| formula | space group | method | net moment [μB per atom] |
|---|---|---|---|
| cubic PtGa4 | Im-3m, cubic | revTPSS | 0.00 |
| Ba4CaSnNb2O12 | R-3m | DFT (r2SCAN) | 0.00 |